Computed values

r2SCAN meta-GGA predicts that Zr6NiSe2 [#189] has a worst-axis resistivity scaling figure of merit ρ0 × λ of 130 ×10⁻¹⁶ Ω m².
r2SCAN meta-GGA gives TiV2Rh [#216] a reflectivity (450 nm) of 59 %, a reflectivity (550 nm) of 65 %, a reflectivity (633 nm) of 57 % and a reflectivity (650 nm) of 56 %.
r2SCAN meta-GGA gives KRuIO6 [#149] a mean atomic volume of 15.5 A^3/atom.
r²SCAN+U gives NiScF5 [#15] a mean Bader basin volume V_Bader of Ni of 9.0 Å³, a mean Bader basin volume V_Bader of Sc of 8.2 Å³ and a mean Bader basin volume V_Bader of F of 14.4 Å³.
r2SCAN meta-GGA gives the 119Sn nuclear gamma resonance (NGR) spectrum of Mg5InSn4 [#123] a site-averaged isomer shift δIS (CaSnO3 or SnO2 reference) of 2.57 mm/s.
HSE06 hybrid DFT gives Zr3Cu4Sn4 [Immm] a computed energy band gap of 0.00 eV.
r2SCAN meta-GGA gives Fe2RhPd [#123] a mean atomic volume of 13.6 A^3/atom.
r²SCAN+rVV10 gives C3H3AgN2O3S [#14] an energy above the convex hull of 284 meV atom⁻¹, an E_coh per atom of 4.57 eV atom⁻¹ and a calculated density of 3.08 g cm⁻³.